Simulation summary

Formula & Symmetry & Functional & ρ × λ (worst axis) [×10⁻¹⁶ Ω m²] \\
\hline
YSc$_2$AlN & P4/mmm & r²SCAN & 22.3 \\
ordered Mg$_{0.5}$Zn$_{2.5}$Ga & Immm & r²SCAN & 13.0 \\